{"compound": "ordered Cd0.5Hg0.5Se0.25Te0.75", "space_group": "R3m", "system": "+1.5% biaxial strain in the (0001) plane, other dimensions held", "method": "r2SCAN", "mean distance to the nearest neighbour [Å]": 2.798, "shortest distance from Te to its first shell of neighbours [Å]": 2.851, "longest distance from Te to its first shell of neighbours [Å]": 2.864}
{"compound": "ordered NaCl0.5I0.5", "space_group": "R-3m", "system": "on the lattice of Ag2ClI", "method": "PBE", "mean distance to the nearest neighbour [Å]": 2.890, "mean distance from the Na site to its 6 nearest neighbours [Å]": 2.953}
{"compound": "ordered GaP0.5As0.5", "space_group": "C2", "system": "on the lattice of In2PAs", "method": "PBE", "mean distance to the nearest neighbour [Å]": 2.610, "mean distance from the Ga site to its 4 nearest neighbours [Å]": 2.630}
{"compound": "ordered WVSe0.5Te3.5", "space_group": "P3m1", "system": "on the lattice of W2Mo2SeTe7", "method": "rev-vdW-DF2", "mean distance to the nearest neighbour [Å]": 2.686, "mean distance from the V site to its 6 nearest neighbours [Å]": 2.689}
{"compound": "polar orthorhombic ZrO2", "system": "+3% biaxial strain in the (100) plane, other dimensions held", "method": "PBE", "mean distance to the nearest neighbour [Å]": 2.101, "shortest distance from O to its first shell of neighbours [Å]": 2.079, "longest distance from O to its first shell of neighbours [Å]": 2.420}
{"compound": "HfTe2", "system": "isolated sheet", "method": "PBE", "mean distance to the nearest neighbour [Å]": 2.898, "height between the outermost atoms [Å]": 3.534, "lattice constant a [Å]": 3.978, "mean distance from the Te site to its 3 nearest neighbours [Å]": 2.898}
{"compound": "WCl6", "space_group": "Im-3m", "system": "+1% biaxial strain in the (001) plane, other dimensions held", "method": "r²SCAN+rVV10", "mean distance to the nearest neighbour [Å]": 2.290, "shortest distance from W to its first shell of neighbours [Å]": 2.288, "longest distance from W to its first shell of neighbours [Å]": 2.291}
{"compound": "WTeO6", "system": "isolated sheet", "method": "PBE", "mean distance to the nearest neighbour [Å]": 1.855, "height between the outermost atoms [Å]": 6.823, "lattice constant a [Å]": 3.753, "lattice constant b [Å]": 3.781, "mean distance from the Te site to its 5 nearest neighbours [Å]": 1.958}
{"compound": "AgVO3", "space_group": "Fd-3m", "system": "on the lattice of AgSbO3", "method": "PBE", "mean distance to the nearest neighbour [Å]": 2.096, "mean distance from the V site to its 6 nearest neighbours [Å]": 1.939}
{"compound": "ordered ScIn0.5Ga0.5O3", "space_group": "R3", "system": "+3% uniaxial strain along [1-100], other dimensions held", "method": "r2SCAN", "mean distance to the nearest neighbour [Å]": 2.039, "shortest distance from Ga to its first shell of neighbours [Å]": 1.964, "longest distance from Ga to its first shell of neighbours [Å]": 2.138}
{"compound": "MoTe2", "system": "isolated sheet, +3% biaxial strain in its plane", "method": "PBEsol", "mean distance to the nearest neighbour [Å]": 2.724, "height between the outermost atoms [Å]": 4.029, "shortest distance from Te to its first shell of neighbours [Å]": 2.680, "longest distance from Te to its first shell of neighbours [Å]": 2.848}
{"compound": "SrTiGeO5", "space_group": "P21/c", "system": "+2.4% biaxial strain in the (001) plane, other dimensions held", "method": "PBEsol", "mean distance to the nearest neighbour [Å]": 1.872, "shortest distance from Sr to its first shell of neighbours [Å]": 2.486, "longest distance from Sr to its first shell of neighbours [Å]": 2.620}